{"compound": "Si2HCl5", "space_group": "P2_1/c", "system": "at a pressure of 0.5 GPa", "method": "HSE06+D3(BJ)", "electron effective mass [electron masses]": 1.96}
{"compound": "SrPtBr6", "space_group": "R-3", "method": "AM05", "electron effective mass [electron masses]": 1.77}
{"compound": "ScAlTe3", "space_group": "Cmc21", "method": "TASK", "electron effective mass [electron masses]": 0.87}
{"compound": "PNS2Cl6", "space_group": "Immm", "method": "LDA", "remark": "doubtful", "electron effective mass [electron masses]": 1.66}
{"compound": "hexagonal dilithium peroxide", "space_group": "P6_3/mmc", "system": "uniaxial strain ε = +0.75% along [1-100]", "method": "AM05", "electron effective mass [electron masses]": 0.89}
{"compound": "Pb2SnHf3O9", "space_group": "Cmmm", "method": "LDA", "remark": "doubtful", "electron effective mass [electron masses]": 0.26}
{"compound": "Cs2Rb2HgSb2", "space_group": "R-3m", "method": "LDA", "electron effective mass [electron masses]": 0.26}
{"compound": "Al4As3Sb", "space_group": "R3m", "method": "MS-B86bl", "electron effective mass [electron masses]": 0.33}
{"compound": "α-cadmium diphosphide", "method": "PBEsol", "electron effective mass [electron masses]": 0.50}
{"compound": "YLuH2O2S2", "space_group": "Pm", "system": "+2.4% isotropic strain within the (001) plane", "method": "SCAN", "electron effective mass [electron masses]": 1.39}
{"compound": "SrHfTeO6", "space_group": "P312", "method": "mTASK", "electron effective mass [electron masses]": 0.77}
{"compound": "ScGa2AlN4", "space_group": "Pm", "system": "+6.75% shear strain between [100] and [010]", "method": "PBEsol", "electron effective mass [electron masses]": 0.28}
{"compound": "Ag2MnF6", "space_group": "C2/m", "method": "vdW-DF-C09", "remark": "doubtful", "electron effective mass [electron masses]": 1.69}
{"compound": "C4Cl4S3", "space_group": "P-1", "system": "at 4.5 GPa", "method": "HSE06+D3(BJ)", "electron effective mass [electron masses]": 0.94}
{"compound": "C4H6N2S3", "space_group": "P2_1/c", "method": "rVV10", "electron effective mass [electron masses]": 2.92}
{"compound": "ε-tellurium(IV) iodide", "system": "-2.4% isotropic strain within the (001) plane", "method": "LDA", "electron effective mass [electron masses]": 1.26}